- Si, Al–vacancy pair (VSi–AlSi), most stable geometry for each charge state: DFT-HSE06 (remark: it may have changed its form) Fermi level above E_V at which the stable charge state changes between +1 and 0, for a hydrostatic volume change of -1.5% 0.189 eV, Fermi level above E_V at which the stable charge state changes between +1 and 0, for a hydrostatic volume change of +1.5% 0.292 eV, charge transition level ε(+1/0) relative to the VBM at -2% biaxial strain in the (001) plane, most favorable defect orientation 0.011 eV, charge transition level ε(+1/0) relative to the VBM at +2% biaxial strain in the (001) plane, most favorable defect orientation 0.097 eV, thermodynamic transition level (+1/0) relative to the valence band maximum, uniaxial stress along [110] giving -1% strain, energetically preferred orientation 0.102 eV
- cristobalite-like GeSe₂ in #122, interstitial Fe (Feᵢ), at the chemical-potential limit giving the lowest formation energy, Δμ(Fe) = -0.36 eV (elemental reference): r²SCAN+rVV10 with HSE06 band edges (remark: a lower state may be missing; an unsure finite-size correction; not checked against measurements) formation energy in the +3 charge state with the Fermi level at the valence band maximum -0.33 eV
- cubic ZnS (F-43m) with Br on 6.25% of the S sites (1.6×10²¹ cm⁻³), periodic array of neutral dopants, at the undoped r2SCAN lattice, no spin-orbit coupling: LAK on r²SCAN geometries (remark: not checked against measurements) ΔE_VBM (doped minus undoped, host cores aligned) -0.091 eV, Bloch spectral weight of the VB edge 95 %, percentage contribution of bromine to the valence band maximum (VBM) 2.0 %, dopant-induced CB edge shift (host-core reference) -0.084 eV, unfolded weight at the conduction band edge E_c 97 %, CBM weight on Br 1.9 %
- Nb₂O₅ (amorphous), reaction Nb-O + NH3 → Nb-NH2 + H-O of one molecule with one Nb-O bond, product state at one 3.39 Å bond chosen for a low-energy transition state, attacked Nb bonded to 5 O, leaving O bonded to 2 Nb at 113° and 134° to that bond: r²SCAN+rVV10 (remark: a learned potential made the glass; other bonds change too; the attacked bond doesn't fully break) Nb–O distance (attacked atom to leaving atom) 3.37 Å, interatomic distance from the attacked Nb center to the N of the reacting molecule 2.20 Å, distance between the N of the molecule and the transferred H 2.64 Å, distance between the leaving O and the transferred H 0.98 Å
- amorphous Si₃N₄ surface bearing 4.3 fluorine atoms and 4.3 NH groups per square nanometer, etch step (*N)2(*NH)SiF + H2O(g) → (*N)(*NH)SiF(OH) + *NH (H2O breaking the Si-N back bond (to *N)), cleavage of the 1.84 Å bond of the Si initially coordinated by F at 1.59 Å and N at 1.69, 1.80 and 1.84 Å, cell area 1.16 nm²: RPBE//r²SCAN+rVV10 (remark: r2SCAN+rVV10 missed its lab check on barriers; its edge-sharing tetrahedra may be unusually reactive; one patch of a glass that a learned potential made; one site of one small amorphous model; the surface is metastable, as it has a lower form) activation barrier relative to the adsorbed reactants 1.44 eV, E(TS) − E(separated reactants) 1.25 eV, E_a,rev 2.61 eV
- SiH(SiH₃)₂-H + HO₂⁻ reaction (aqueous Si-H oxidation, cluster model of Si), explicit solvation by 6 extra waters, 1 molar etchant, oxidation in more than one elementary step: B3LYP-D4/C-PCM (remark: this method missed its lab check) increase in Gibbs energy at 25 °C across the pair of points setting the barrier in ωB97M-V 90.7 kJ mol⁻¹
- interstitial H near the Al₂O₃/GaAs(001) interface, the GaAs being As-terminated, 2.4 Å into the GaAs from interface 2, the lower As-terminated (001) face of GaAs against Al2O3, bonded to 1 As at charge +1, bonded to 1 Ga at charge -1: DFT-HSE06 (remark: one site in one model; shallow levels aren't counted; its depth differs with its charge) energetically favoured charge state with E_F at the top of the GaAs valence band 1 e, stable defect charge state at E_F = E_C of GaAs -1 e
- elementary step Co(CH₂CHCH)(CO)₃* → Co(CO)₃* + CH₂CHCH* on CoSi₂(110) with mixed Co/Si termination: harmonic transition-state theory on rev-vdW-DF2 (remark: this method missed its lab check on barriers; further bonds break past the saddle) 200 °C forward rate constant, log10(k/s⁻¹) 11.4, 300 °C forward rate constant, log10(k/s⁻¹) 11.8, 400 °C forward rate constant, log10(k/s⁻¹) 12.0, log10 of the reverse reaction rate per site in s⁻¹ at unit coverages and 300 °C -0.3
- a free-standing (-111) film of 6 cation layers cut from monoclinic (P21/c) HfO2, bare, doped with 1 Al for Hf and 1 interstitial H per 44 Å² cell, dopants in the middle layers: r²SCAN+rVV10 (remark: not checked against measurements) mean Δ bond vector, doped vs undoped, cation layer 1 from the surface, symmetrized over both faces 0.03 Å, mean Δ bond vector, doped vs undoped, cation layer 2 from the surface, symmetrized over both faces 0.06 Å, mean Δ bond vector, doped vs undoped, cation layer 3 from the surface, symmetrized over both faces 0.13 Å
- vacuum-separated ZrO₂ (110) slab containing 6 cation planes and constructed from the nonpolar orthorhombic structure (space group Pbcn), Miller indices referred to a 5.0 × 5.6 × 5.2 Å cell, clean surface, symmetry-constrained: r²SCAN+rVV10 (remark: not checked against measurements; the Pbcn crystal isn't quite a minimum; keeps its phase only while its symmetry is held) separation of cation layers 1 and 2 (layer 1 outermost, mean of the two faces) 3.745 Å, separation of cation layers 2 and 3 (layer 1 outermost, mean of the two faces) 3.739 Å, separation of cation layers 3 and 4 (layer 1 outermost, mean of the two faces) 3.750 Å
- TS2 of Si-N bond scission in the Si(NHSiH₃)(OH)₂-NHSiH₃ cluster (silicon nitride model) under aqueous acid hydrolysis by H₃O⁺, 3 further explicit waters, etchant at 1 mol/L, associative path; at this point: H transfer: ωB97M-V/SMD//B3LYP-D4 Si(central)–N(leaving) Wiberg index 0.42, IAO atomic charge on the departing N atom -0.93 e
- amorphous gallium zinc oxide with an atomic Ga:Zn ratio of 1:1, O atom (bonded to 2 Ga and 1 Zn; 2.36 Å from the defect) at an O vacancy (charge +2; the missing O was bonded to 2 Ga and 1 Zn; nearest metals Zn at 1.8 Å, Ga at 2.0 Å, Ga at 2.4 Å, Ga at 3.0 Å and Zn at 3.2 Å): LAK on r²SCAN geometries (remark: such values missed their lab check; a learned potential made the glass; the sign means little, as η is near 1) nuclear quadrupole coupling constant C_Q of ¹⁷O 4.86 MHz
- silanol-terminated SiO₂ (α-cristobalite, (101) face) with 4.9 single ≡Si–OH sites per nm², C atom (in C3H9O2Si; bonded to 3 H and O; one of 2 alike) of the adsorbed product of the step O-H* + SiMe(OMe)3 → O-SiMe(OMe)2* + MeOH, surface concentration Γ = 0.61 nm⁻²: r²SCAN+rVV10 (remark: the product may have lower forms) d_C-H 1.09 Å, d_C-O 1.43 Å, z coordinate relative to the highest non-hydrogen atom of the slab without adsorbate 1.7 Å
- bare ZnS(110) (zinc-blende phase), etch step *Zn + *SH + HBr(g) → *Zn-Br + H2S(g) (HBr turning SH into H2S; once the site has reacted with 1 HBr), A = 1.22 nm² per surface cell: r²SCAN+rVV10 (remark: the saddle may be that of another motion) q_Bader(S, reacting atom) at the TS -0.10 e, q_Bader(Br, reacting atom) at the TS -0.64 e, q_Bader(H, reacting atom) at the TS 0.12 e
- gaseous IrO3, name: iridium trioxide: G0W0@ωB97X-D3(BJ)//ωB97X-D3(BJ) (remark: not checked against measurements) negative of the energy of occupied level 13 relative to vacuum, counted from the highest, degenerate levels grouped 17.5 eV, negative of the energy of occupied level 14 relative to vacuum, counted from the highest, degenerate levels grouped 30.0 eV, negative of the energy of occupied level 15 relative to vacuum, counted from the highest, degenerate levels grouped 31.1 eV, negative of the energy of occupied level 16 relative to vacuum, counted from the highest, degenerate levels grouped 31.5 eV
- reaction Ni(iPr-amd)2* → Ni(iPr-amd)* + iPr-amd* on Ni/Si-terminated NiSi(111) precovered with 3.9 CH3 per nm², 1.54 nm² cell, iPr-amd: N,N'-diisopropylacetamidinate: harmonic transition-state theory on optB88-vdW//rev-vdW-DF2 (remark: the same calculation in rev-vdW-DF2 missed its lab check on clean surfaces' barriers; the surface itself rearranges; the layer rearranges into a higher form than its reference, and a lower one may exist; a lower path may have been missed; any barrier to entering the layer is left out; may be too fast, as any rise to the separated fragments isn't counted) log10 γ (reaction probability per gas-phase collision with the surface, no blocking by the layer, 300 °C) -1.6